Simulation summary

crystal & case & theory & remark & result \\
\hline
aqueous cleavage of the Si-O bond of Si(OH)2-O in the ring Si(OH)2O(SiH2O)4 (a cluster model of SiO2) by HF with H3O⁺ & 3 additional explicit water molecules, 1 M preassociated etchant, associative pathway & ωB97M-V/C-PCM//B3LYP-D4 & this method missed its lab check & Δ‡G at 25 °C (greatest increase from the reactants or any preceding local minimum) 76.7 kJ/mol; lg(k/s⁻¹) per bond from Eyring theory at 25 °C and c(preassociated etchant) = 1 mol/L -0.7 \\
aqueous cleavage of the Si-O bond of Si(OH)3-OCH3 (a cluster model of deposited SiO2) by acid hydrolysis with H3O⁺ & 3 additional explicit H₂O, etchant at 1 mol L⁻¹, associative reaction path & PBE0-D3(BJ)/SMD//B3LYP-D4 & this method missed its lab check; probably too high, as the hydronium must stay beside the bond & Δ‡G at 25 °C (greatest increase from the reactants or any preceding local minimum) 67.5 kJ/mol; log10 of the Eyring rate constant per bond (s⁻¹) at 25 °C and 1 M etchant 1.0 \\
aqueous oxidation of the Si-Si bond of Si(SiH3)2(OH)-SiH3 (a cluster model of silicon) by peracetic acid with HF & 3 extra waters included explicitly, relative to the preassociated etchant at 1 M, multistep oxidation path & LC-ωPBE-D3(BJ)/SMD//B3LYP-D4 & this method missed its lab check & Δ‡G at 25 °C (greatest increase from the reactants or any preceding local minimum) 102.0 kJ/mol; lg(k/s⁻¹) per bond from Eyring theory at 25 °C and c(preassociated etchant) = 1 mol/L -5.1 \\
Si–Si cleavage step in silicon wet etching by aqueous OH⁻ with N(CH₃)₄⁺ (cluster model Si(SiH₃)F₂-SiH₃) & 3 additional explicit water molecules, 1 M preassociated etchant, associative pathway & PBE0-D3(BJ)/SMD//B3LYP-D4 & this method missed its lab check & Δ‡G at 25 °C (greatest increase from the reactants or any preceding local minimum) 42.1 kJ/mol; lg(k/s⁻¹) per bond from Eyring theory at 25 °C and c(preassociated etchant) = 1 mol/L 5.4 \\
aqueous cleavage of the Si-O bond of Si(CH3)3-OSiH3 (a cluster model of a low-k organosilicate) by HO2⁻ (keeping its O-O bond) & 3 additional explicit H₂O, etchant at 1 mol L⁻¹, associative reaction path & r²SCAN-D4/SMD//B3LYP-D4 & this method missed its lab check & Δ‡G at 25 °C (greatest increase from the reactants or any preceding local minimum) 62.5 kJ/mol; log10 of the Eyring rate constant per bond (s⁻¹) at 25 °C and 1 M etchant 1.8 \\
reaction of H₂O₂ with Ti(OH)₃–OTi(OH)₃ (model compound for TiO₂) in water that cleaves the Ti–O linkage but not the reagent's O–O bond & 3 extra explicit H2O, [etchant] = 1 M, incoming ligand coordinates to the metal first & ωB97M-V/C-PCM//B3LYP-D4 & this method missed its lab check; the metal has fewer neighbors than in many solids, so may react far more easily than its film; the metal may hold too few waters; ωB97M-V's barriers on metals are below measured ones; forms with a further bridge, which can be much lower, were left out & Δ‡G at 25 °C (greatest increase from the reactants or any preceding local minimum) 62.9 kJ/mol; log10 of the Eyring rate constant per bond (s⁻¹) at 25 °C and 1 M etchant 1.8 \\
water-mediated B–F bond cleavage in aqueous [B(OH)₃–F]⁻ & 3 further explicit waters, in pure water, dissociative path & ωB97M-V/C-PCM//B3LYP-D4 & this method missed its lab check & Δ‡G at 25 °C (greatest increase from the reactants or any preceding local minimum) 37.0 kJ/mol; common logarithm of the transition-state theory (TST) rate per bond per second in pure water at 25 °C 6.3 \\
wet chemical oxidation of the Si-Si bond of Si(SiH₃)₂(OH)-SiH₃ (Si cluster model) with aqueous H₂O₂ & 1 further explicit water, etchant at 1 mol/L, multistep oxidation & r²SCAN-D4/SMD//B3LYP-D4 & this method missed its lab check & Δ‡G at 25 °C (greatest increase from the reactants or any preceding local minimum) 101.6 kJ/mol; log10 of the Eyring rate constant per bond (s⁻¹) at 25 °C and 1 M etchant -5.0 \\
Si–N bond cleavage by aqueous HF₂⁻ in the silicon nitride cluster model Si(NH₂)₂F-NH₂ & 3 additional explicit H₂O, etchant at 1 mol L⁻¹, associative reaction path & ωB97M-V/C-PCM//B3LYP-D4 & this method missed its lab check; ωB97M-V's Si-N barriers are far below those from measured etch rates & Δ‡G at 25 °C (greatest increase from the reactants or any preceding local minimum) 53.1 kJ/mol; log10 of the Eyring rate constant per bond (s⁻¹) at 25 °C and 1 M etchant 3.5 \\
cleavage of the Si–O bond by H₃PO₄ in water for the SiF₃-OSiH₃ cluster model of SiO₂ & 3 additional explicit H₂O, etchant at 1 mol L⁻¹, associative reaction path & PBE0-D3(BJ)/SMD//B3LYP-D4 & this method missed its lab check & Δ‡G at 25 °C (greatest increase from the reactants or any preceding local minimum) 52.0 kJ/mol; log10 of the Eyring rate constant per bond (s⁻¹) at 25 °C and 1 M etchant 3.7 \\
H₃O⁺-assisted Si–N scission of Si(NHSiH₃)(OSiH₃)(OH)-NHSiH₃ (SiON cluster model) by HF in water & 3 additional explicit water molecules, 1 M preassociated etchant, alternative associative pathway, not the lowest path found & ωB97M-V/C-PCM//B3LYP-D4 & this method missed its lab check; rough, as a constrained structure stands in for a saddle; ωB97M-V's Si-N barriers are far below those from measured etch rates & Δ‡G at 25 °C (greatest increase from the reactants or any preceding local minimum) 24.3 kJ/mol \\
H₂O₂-induced oxidation in water of the Ge–Si linkage in a GeH(SiH₃)₂–SiH₃ cluster representing SiGe & 3 extra explicit waters, c(etchant) = 1 mol/L, oxidation in one step & LC-ωPBE-D3(BJ)/SMD//B3LYP-D4 & this method missed its lab check; ωB97M-V's barriers for Ge and SiGe are far above those from measured etch rates & Δ‡G at 25 °C (greatest increase from the reactants or any preceding local minimum) 148.4 kJ/mol; log10 of the Eyring rate constant per bond (s⁻¹) at 25 °C and 1 M etchant -13.2 \\
aqueous cleavage of the Si-O bond of Si(OH)2-O in the ring Si(OH)2O(Si(OH)2O) (a cluster model of strained SiO2) by F⁻ & 3 additional explicit H₂O, etchant at 1 mol L⁻¹, associative reaction path & LC-ωPBE-D3(BJ)/SMD//B3LYP-D4 & this method missed its lab check & Δ‡G at 25 °C (greatest increase from the reactants or any preceding local minimum) 27.4 kJ/mol; log10 of the Eyring rate constant per bond (s⁻¹) at 25 °C and 1 M etchant 8.0 \\
aqueous cleavage of the Hf-O bond of Hf(OH)3-OY(OH)2(H2O) (a cluster model of doped or mixed HfO2) by F⁻ & 3 extra explicit H2O, [etchant] = 1 M, incoming ligand coordinates to the metal first & ωB97M-V/SMD//B3LYP-D4 & this method missed its lab check; the metal has fewer neighbors than in many solids, so may react far more easily than its film; the metal may hold too few waters; ωB97M-V's barriers on metals are below measured ones; forms with a further bridge, which can be much lower, were left out & Δ‡G at 25 °C (greatest increase from the reactants or any preceding local minimum) 58.5 kJ/mol; log10 of the Eyring rate constant per bond (s⁻¹) at 25 °C and 1 M etchant 2.6 \\
aqueous cleavage of the Si-O bond of Si(OH)3-OAs(OH)2 (a cluster model of arsenic-doped oxide) by water & 3 additional explicit water molecules, pure water, associative pathway, not the lowest one found & ωB97M-V/C-PCM//B3LYP-D4 & this method missed its lab check & Δ‡G at 25 °C (greatest increase from the reactants or any preceding local minimum) 87.0 kJ/mol \\
reaction of H₃O⁺(aq) with the GeO₂ model cluster GeCl(OH)₂-OGeH₃ that hydrolyzes the Ge–O bond & with 3 extra explicit water molecules and 1 M etchant, via an associative route other than the lowest route identified & ωB97M-V/C-PCM//B3LYP-D4 & this method missed its lab check & Δ‡G at 25 °C (greatest increase from the reactants or any preceding local minimum) 62.7 kJ/mol \\
bond-breaking attack by aqueous HF, with H₃PO₄ present, on the Si–O bond of the low-k SiOCH model cluster Si(OSiH₃)₂(CH₃)–OSiH₃ & 3 additional explicit water molecules, 1 M preassociated etchant, associative pathway & LC-ωPBE-D3(BJ)/SMD//B3LYP-D4 & this method missed its lab check & Δ‡G at 25 °C (greatest increase from the reactants or any preceding local minimum) 75.8 kJ/mol; lg(k/s⁻¹) per bond from Eyring theory at 25 °C and c(preassociated etchant) = 1 mol/L -0.5 \\
aqueous cleavage of the Ge-Ge bond of Ge(GeH3)(OH)2-GeH3 (a cluster model of germanium) by water (helped by F⁻) & adduct-free direct pathway, 1 M etchant, 3 added explicit waters & ωB97M-V/SMD//B3LYP-D4 & this method missed its lab check; ωB97M-V's barriers for Ge and SiGe are far above those from measured etch rates & Δ‡G at 25 °C (greatest increase from the reactants or any preceding local minimum) 114.5 kJ/mol; log10 of the Eyring rate constant per bond (s⁻¹) at 25 °C and 1 M etchant -7.3; log_10 of the per-bond second-order Eyring rate constant (M⁻¹ s⁻¹) at 25 °C in the dilute limit -7.3 \\
aqueous cleavage of the B-N bond of B(NH2)(OH)-NHB(NH2)2 (a cluster model of boron nitride) by acid hydrolysis with H3O⁺ & 3 additional explicit H₂O, etchant at 1 mol L⁻¹, associative reaction path & ωB97M-V/SMD//B3LYP-D4 & this method missed its lab check; probably overstates the barrier, as another protonated group would leave first & Δ‡G at 25 °C (greatest increase from the reactants or any preceding local minimum) 45.8 kJ/mol; log10 of the Eyring rate constant per bond (s⁻¹) at 25 °C and 1 M etchant 4.8 \\
aqueous cleavage of the Hf-O bond of Hf(OH)3-OZr(OH)3 (a cluster model of doped or mixed HfO2) by OH⁻ & 3 additional explicit water molecules, 1 M etchant, hydrolysis & ωB97M-V/SMD//B3LYP-D4 & this method missed its lab check; the metal has fewer neighbors than in many solids, so may react far more easily than its film; the metal may hold too few waters; ωB97M-V's barriers on metals are below measured ones; forms with a further bridge, which can be much lower, were left out & Δ‡G at 25 °C (greatest increase from the reactants or any preceding local minimum) 53.1 kJ/mol; log10 of the Eyring rate constant per bond (s⁻¹) at 25 °C and 1 M etchant 3.5 \\
Si–Si bond breaking by F⁻ attack on SiH₂(OH)-SiH(SiH₃)₂ in water (cluster model for Si) & 3 additional explicit H₂O, etchant at 1 mol L⁻¹, associative reaction path & LC-ωPBE-D3(BJ)/SMD//B3LYP-D4 & this method missed its lab check & Δ‡G at 25 °C (greatest increase from the reactants or any preceding local minimum) 57.1 kJ/mol; log10 of the Eyring rate constant per bond (s⁻¹) at 25 °C and 1 M etchant 2.8 \\
the aqueous oxidation of the Si-Si bond of Si(GeH3)(SiH3)(OH)-SiH3 (a cluster model of SiGe) by HO2⁻ & 3 further explicit waters, etchant at 1 mol/L, multistep oxidation & LC-ωPBE-D3(BJ)/SMD//B3LYP-D4 & this method missed its lab check & Δ‡G at 25 °C (greatest increase from the reactants or any preceding local minimum) 54.2 kJ/mol; log10 of the Eyring rate constant per bond (s⁻¹) at 25 °C and 1 M etchant 3.3 \\
Si-F bond breaking in Si(OH)₃-F (etchant: NH₃, solvent: water) & 3 additional explicit H₂O, etchant at 1 mol L⁻¹, associative reaction path & DLPNO-CCSD(T)/CBS//B3LYP-D4 plus ωB97M-V/SMD solvation & this method missed its lab check & Δ‡G at 25 °C (greatest increase from the reactants or any preceding local minimum) 82.2 kJ/mol; log10 of the Eyring rate constant per bond (s⁻¹) at 25 °C and 1 M etchant -1.6 \\
aqueous cleavage of the B-O bond of B(OH)2-OSi(OH)3 (a cluster model of borosilicate glass) by water (helped by NH4⁺) & with 3 extra explicit water molecules and 1 M etchant, via an associative route other than the lowest route identified & PBE0-D3(BJ)/SMD//B3LYP-D4 & this method missed its lab check & Δ‡G at 25 °C (greatest increase from the reactants or any preceding local minimum) 63.9 kJ/mol \\